DFT (r2SCAN) run on Ac(OH)₂Cl (space group P2₁/m, no. 11) finished: electron band mass = 0.40 m0
DFT (r2SCAN) run on Ag₃SbS₄ (space group Pmn2₁, no. 31) finished: electron band mass = 0.15 m0
r2SCAN+rVV10 run on ZnHCl (space group P21/c) finished: electron band mass = 0.44 m0
DFT (r2SCAN) run on Li₂CdP₄O₁₂ (space group Pnma, no. 62) finished: electron band mass = 0.60 m0
DFT (r2SCAN) run on Mg5P8 (space group C2/m) finished: electron band mass = 0.30 m0
DFT (r2SCAN) run on K2AlF5·H2O (space group Cmcm) finished: electron band mass = 0.56 m0
r2SCAN+rVV10 run on KAgCu₂Cl₄ (space group I222, no. 23) finished: electron band mass = 0.56 m0
r2SCAN+rVV10 run on C₁₄H₁₈Br₂N₂S₂ (space group P1̄, no. 2) finished: electron band mass = 2.00 m0
DFT (r2SCAN) run on SrZnPuO₅ (space group C2/c, no. 15) finished: electron band mass = 7.00 m0
DFT (r2SCAN) run on K₅In₃F₁₄ (space group P4/mnc, no. 128) finished: electron band mass = 0.65 m0
DFT (r2SCAN) run on Ba₂CrPaS₆ (space group P2₁/c, no. 14) finished: electron band mass = 9.30 m0
r2SCAN+rVV10 run on TlAgMgSe₂ (space group Cmme, no. 67) finished: electron band mass = 0.30 m0
r2SCAN+rVV10 run on CoSeCl (space group P21/m) finished: electron band mass = 0.81 m0
r2SCAN+rVV10 run on Fr2CaI2Cl2 (space group I4/mmm) finished: electron band mass = 0.33 m0
DFT (r2SCAN) run on Sm₃ReO₈ (space group P2₁/c, no. 14) finished: electron band mass = 2.80 m0
r2SCAN+rVV10 run on Rb₂RuI₂Cl₄ (space group C2/m, no. 12) finished: electron band mass = 2.00 m0
r2SCAN+rVV10 run on C₆H₁₈I₆N₂Pb (space group P2₁/c, no. 14) finished: electron band mass = 0.57 m0
r2SCAN+rVV10 run on C₃₀H₂₆Cu₃N₄O₁₀ (space group P1̄, no. 2) finished: electron band mass = 30.00 m0
r2SCAN+U run on YVO₃ (space group P6₃cm, no. 185) finished: electron band mass = 2.50 m0
DFT (r2SCAN) run on Cs₂Th(BO₃)₂ (space group R3̄m, no. 166) finished: electron band mass = 0.87 m0
DFT (r2SCAN) run on Na₂Tl₂B₁₀O₁₇ (space group C2/c, no. 15) finished: electron band mass = 3.20 m0
DFT (r2SCAN) run on RbClF₂ (space group P6₃/mmc, no. 194) finished: electron band mass = 1.60 m0
DFT (r2SCAN) run on Pb₂V₂O₅(SeO₃)₂ (space group P1̄, no. 2) finished: electron band mass = 9.40 m0
DFT (r2SCAN) run on SrTcO₃ (space group Pm3̄m, no. 221) finished: electron band mass = 1.40 m0
DFT (r2SCAN) run on LaAuOTe (space group Cmme, no. 67) finished: electron band mass = 0.65 m0
DFT (r2SCAN) run on NaSm₃Ti₂Sb₂O₁₄ (space group C2/m, no. 12) finished: electron band mass = 2.20 m0
r2SCAN+rVV10 run on C3H7N5O6 (space group P-1) finished: electron band mass = 4.70 m0
r2SCAN+rVV10 run on Fr₂Sr₂BiSb (space group P4mm, no. 99) finished: electron band mass = 0.18 m0
DFT (r2SCAN) run on Ca₃Ti₂O₇ (space group I4/mmm, no. 139) finished: electron band mass = 0.65 m0
r2SCAN+U run on PbMnIrO₆ (space group P3̄1c, no. 163) finished: electron band mass = 18.00 m0
r2SCAN+rVV10 run on Cs₂NaSmBr₆ (space group Fm3̄m, no. 225) finished: electron band mass = 1.60 m0
r2SCAN+rVV10 run on RbK₂Au₃P₂ (space group R3̄m, no. 166) finished: electron band mass = 0.31 m0